Computed values

DFT (r2SCAN) run on (Be, Zr) co-doped layered hexagonal GaN with 25% Be and 25% Zr on the cation sites, layers held flat, zero stress, one Ga24Be12Zr12N48 special quasirandom structure (SQS) (remark: not checked against measurements) finished: energy relative to the wurtzite phase = 223.4 meV per formula unit
r2SCAN+rVV10 run on cubic zinc-blende AlN with 12.5% of the cations substituted by Sr and 12.5% by Si, zero stress, one Al36Sr6Si6N48 special quasirandom structure (SQS) (remark: not checked against measurements) finished: energy relative to the wurtzite phase = 29.7 meV per formula unit
DFT (LDA) run on rock salt AlN with Mg on 25% of the cation sites and Hf on 25% of the cation sites, stress-free, one quasi-random Al24Mg12Hf12N48 cell (remark: the same calculation in r2SCAN+rVV10 missed its lab check) finished: energy relative to the wurtzite phase = 14.1 meV per formula unit
HSE06 on r2SCAN+rVV10 geometries run on La-substituted Zn0.67Mg0.33O in the rocksalt structure (cation-site occupancy: 8.33% La, 4.17% compensating vacancies), zero stress, one Zn26Mg16La4O48 special quasirandom structure (SQS) (remark: the same calculation in r2SCAN+rVV10 missed its lab check; a harder search found a lower structure) finished: energy relative to the wurtzite phase = 111.8 meV per formula unit
DFT (LDA) run on layered hexagonal (held flat) ZnO with Li on 8.33% of the cation sites and Al on 8.33% of the cation sites, stress-free, one quasi-random Zn40Li4Al4O48 cell (remark: not checked against measurements) finished: energy relative to the wurtzite phase = 74.2 meV per formula unit
DFT-PBEsol run on h-BN-like BeO with 8.33% Mg substitution on the cation sublattice, layers constrained to be planar, zero stress, one Be44Mg4O48 special quasirandom structure (SQS) (remark: not checked against measurements) finished: energy relative to the wurtzite phase = 270.3 meV per formula unit
DFT (r2SCAN) run on strontium and titanium co-doped AlN, rocksalt phase, at 4.17% and 4.17% of the cation sites, respectively, zero stress, one Al44Sr2Ti2N48 special quasirandom structure (SQS) (remark: the same calculation in r2SCAN+rVV10 missed its lab check) finished: energy relative to the wurtzite phase = 399.3 meV per formula unit
HSE06 on r2SCAN+rVV10 geometries run on rock salt GaN with Li on 2.08% of the cation sites and Hf on 4.17% of the cation sites, stress-free, one quasi-random Ga45Hf2LiN48 cell (remark: the same calculation in r2SCAN+rVV10 missed its lab check) finished: energy relative to the wurtzite phase = 832.4 meV per formula unit
DFT (r2SCAN) run on cubic zinc-blende AlN with 4.17% of the cations substituted by Ga and 4.17% by La, zero stress, one Al44Ga2La2N48 special quasirandom structure (SQS) (remark: not checked against measurements) finished: energy relative to the wurtzite phase = 44.7 meV per formula unit
DFT (LDA) run on cubic zinc-blende AlN with 4.17% of the cations substituted by Ga and 4.17% by Lu, zero stress, one Al44Ga2Lu2N48 special quasirandom structure (SQS) (remark: not checked against measurements) finished: energy relative to the wurtzite phase = 47.2 meV per formula unit
DFT-PBEsol run on magnesium and hafnium co-doped AlN, rocksalt phase, at 12.5% and 12.5% of the cation sites, respectively, zero stress, one Al36Mg6Hf6N48 special quasirandom structure (SQS) (remark: the same calculation in r2SCAN+rVV10 missed its lab check) finished: energy relative to the wurtzite phase = 67.7 meV per formula unit
HSE06 on r2SCAN+rVV10 geometries run on calcium and hafnium co-doped Al0.67Sc0.33N, rocksalt phase, at 4.17% and 4.17% of the cation sites, respectively, zero stress, one Al28Sc16Hf2Ca2N48 special quasirandom structure (SQS) (remark: the same calculation in r2SCAN+rVV10 missed its lab check) finished: energy relative to the wurtzite phase = 99.9 meV per formula unit
DFT-PBEsol run on zinc blende ZnO with Ti on 4.17% of the cation sites and compensating vacancies on 4.17% of the cation sites, stress-free, one quasi-random Zn44Ti2O48 cell (remark: not checked against measurements) finished: energy relative to the wurtzite phase = 15.5 meV per formula unit
DFT (LDA) run on zinc-blende Al0.75Sc0.25N co-doped with 2.08% Si on the cation sublattice and 2.08% C on the anion sublattice, zero stress, one Al35Sc12SiCN47 special quasirandom structure (SQS) (remark: not checked against measurements) finished: energy relative to the wurtzite phase = 91.7 meV per formula unit
r2SCAN+rVV10 run on cubic zinc-blende GaN with 37.5% of the cations substituted by Zn and 12.5% by Mo, zero stress, one Ga24Zn18Mo6N48 special quasirandom structure (SQS) (remark: not checked against measurements; a structure wasn't relaxed in its final electronic state; a structure has almost no gap, so the k-mesh may be too coarse; sensitive to the k-mesh or electronic state) finished: energy relative to the wurtzite phase = -42.7 meV per formula unit
r2SCAN+rVV10 run on cubic zinc-blende GaN with 4.17% of the cations substituted by Sr and 4.17% by Ti, zero stress, one Ga44Sr2Ti2N48 special quasirandom structure (SQS) (remark: not checked against measurements) finished: energy relative to the wurtzite phase = 35.2 meV per formula unit
DFT (r2SCAN) run on cubic zinc-blende GaN with 12.5% of the cations substituted by Sr and 12.5% by Zr, zero stress, one Ga36Sr6Zr6N48 special quasirandom structure (SQS) (remark: not checked against measurements; sensitive to the k-mesh or electronic state) finished: energy relative to the wurtzite phase = 43.2 meV per formula unit
DFT-PBEsol run on h-BN-like ZnS with 33.3% Ca substitution on the cation sublattice, layers constrained to be planar, zero stress, one Zn32Ca16S48 special quasirandom structure (SQS) (remark: not checked against measurements) finished: energy relative to the wurtzite phase = 143.8 meV per formula unit
DFT (LDA) run on rock salt AlN with As on 4.17% of the anion sites, Al48N46As2 cell at its equilibrium lattice parameters (remark: the same calculation in r2SCAN+rVV10 missed its lab check) finished: energy relative to the wurtzite phase = 320.5 meV per formula unit
HSE06 on r2SCAN+rVV10 geometries run on cubic zinc-blende GaN with 4.17% of the cations substituted by Sr and 4.17% by Hf, zero stress, one Ga44Sr2Hf2N48 special quasirandom structure (SQS) (remark: not checked against measurements) finished: energy relative to the wurtzite phase = 42.6 meV per formula unit